Task: estimate the r2SCAN+D4 result for W2O3I4 (C2/m) (remark: the magnetic order is undecided).
Answer: max. atomic moment 0.07 μB, magnetisation μ_0M 0.02 T and absolute value of the spin polarization at E_F 66 %

Task: estimate the r2SCAN result for RhBiSb (P21/c, monoclinic).
Answer: hyperbolic bandwidth 0.00 eV, metric chroma (C*) 2, perceptual lightness L* 79, color coordinate a* -1, CIELAB yellow-blue coordinate b* -2 and solar-weighted absorptance of a planar surface 45 %

Task: estimate the r2SCAN+U+rVV10 result for brown phase BaNd2CuO5 (remark: 4f moments left out; the magnetic order is undecided).
Answer: net magnetic moment μ 0.11 μB/atom

Task: estimate the r2SCAN+U result for CuMn2(PO4)2 (P-1, triclinic).
Answer: MFP above which phonons contribute half of κ_L at 300 K from the Boltzmann transport equation with r²SCAN+U 39.4 nm and Γ_4ph/Γ_total of heat-carrying phonons at 300 K (r2SCAN+U, BTE) 7.9 %

Q: What does r2SCAN give for Ag2CdSiSe4 (Pmn21, orthorhombic)?
A: The r2SCAN electron-phonon coupling constant λ at a doping of 0.1 holes per atom is 0.62, the logarithmic average frequency of the Eliashberg function α²F(ω) from r2SCAN with 0.1 doped holes per atom is 4.7 meV, the r2SCAN superconducting transition temperature from anisotropic theory with 0.1 holes per atom is 1.2 K and the SC transition temperature (r2SCAN, hole-doped, 0.1 h⁺/atom) is 1.1 K.

Q: What does r2SCAN+U give for Zn2Cr5(PO4)6 (P-1)?
A: The MFP above which phonons contribute half of κ_L at 300 K from the Boltzmann transport equation with r²SCAN+U is 52.9 nm, the Γ_4ph/Γ_total of heat-carrying phonons at 300 K (r2SCAN+U, BTE) is 9.0 % and the normalised phonon thermal conductivity κ_ph/κ_ph,bulk at grain size d = 50 nm and T = 300 K (r2SCAN+U) is 55.6 %.

Task: estimate the HSE06 result for PrCd3P3 (P63/mmc, hexagonal).
Answer: formation enthalpy -0.61 eV per atom

Task: estimate the r2SCAN result for the (0001) surface of Ni2Bi3 (R-3c) (no spin).
Answer: E_vac − E_F 4.16 eV